First-principles data

Calculations on Sc3GaO (space group C2/m) with r2SCAN yield an interband ε2 (3 eV) of 9.9 and an interband ε2 (5 eV) of 5.7.
With r2SCAN, we obtain for HfCo4Al8 (space group I4/mmm) an interband ε2 (3 eV) of 13 and an interband ε2 (5 eV) of 15.
With r2SCAN, we obtain for Ba3Zn2Ga9 (space group Immm) an interband ε2 (3 eV) of 14 and an interband ε2 (5 eV) of 4.8.
Calculations on Zr2IrPd (space group P2_1/m) with r2SCAN yield an interband ε2 (0.5 eV) of 65, an interband ε2 (0.75 eV) of 45, an interband ε2 (1 eV) of 35, an interband ε2 (1.25 eV) of 30, an interband ε2 (1.5 eV) of 24 and an interband ε2 (2 eV) of 19.
Calculations on SrNiCuGe (space group R3m) with r2SCAN yield an interband ε2 (3 eV) of 7.5 and an interband ε2 (5 eV) of 4.7.
Calculations on Sr2Pd3 (space group Immm) with r2SCAN yield an interband ε2 (3 eV) of 9.9 and an interband ε2 (5 eV) of 4.8.
Calculations on La4IrTeSe2 (space group P2/m) with r2SCAN+rVV10 yield an interband ε2 (0.5 eV) of 30, an interband ε2 (0.75 eV) of 15, an interband ε2 (1 eV) of 7.9, an interband ε2 (1.25 eV) of 4.9, an interband ε2 (1.5 eV) of 4.8 and an interband ε2 (2 eV) of 3.4.
Calculations on Pd4TlSb2As (space group Imm2) with r2SCAN yield an interband ε2 (0.5 eV) of 109, an interband ε2 (0.75 eV) of 65, an interband ε2 (1 eV) of 43, an interband ε2 (1.25 eV) of 31, an interband ε2 (1.5 eV) of 27 and an interband ε2 (2 eV) of 16.
Calculations on Ta2Ni3Ir3 (space group Pmmm) with r2SCAN yield an interband ε2 (3 eV) of 26 and an interband ε2 (5 eV) of 10.
Calculations on La6NiOs2Br3 (space group C2/m) with r2SCAN+rVV10 yield an interband ε2 (0.5 eV) of 22, an interband ε2 (0.75 eV) of 22, an interband ε2 (1 eV) of 12, an interband ε2 (1.25 eV) of 6.2, an interband ε2 (1.5 eV) of 7.8 and an interband ε2 (2 eV) of 9.2.
Calculations on Pd4Al3 (space group R-3) with r2SCAN yield an interband ε2 (0.5 eV) of 90, an interband ε2 (0.75 eV) of 28, an interband ε2 (1 eV) of 14, an interband ε2 (1.25 eV) of 8.7, an interband ε2 (1.5 eV) of 6.9 and an interband ε2 (2 eV) of 6.3.
With r2SCAN, we obtain for Sr3ZnGa2 (space group Cmmm) an interband ε2 (3 eV) of 4.8 and an interband ε2 (5 eV) of 4.1.